DFT-LDA gives Zr3PdZn8 (space group Cm) a density of electronic states g(E) within roughly 0.4 eV on either side of the Fermi level of 0.617 states/eV per atom.
DFT (r2SCAN) predicts that Re substituting for Co in CsCl-type CoSi (space group Pm-3m) (1 in 16) has a density of electronic states g(E) within roughly 0.4 eV on either side of the Fermi level of 0.344 states/eV per atom, a degree of spin polarisation around E_F of -29.20 %, a M_tot per cell of 13.3 μ_B and a maximum local spin moment of 0.990 μ_B.
DFT (r2SCAN) gives 1T-VSe2 (space group P-3m1) a density of electronic states g(E) within roughly 0.4 eV on either side of the Fermi level of 0.580 states/eV per atom, a degree of spin polarisation around E_F of 78.16 % and a maximum local spin moment of 1.301 μ_B.
DFT-LDA gives an Y atom occupying a Cr lattice site in TiCr2 (space group Fd-3m, No. 227) (1 in 16) a density of electronic states g(E) within roughly 0.4 eV on either side of the Fermi level of 0.875 states/eV per atom.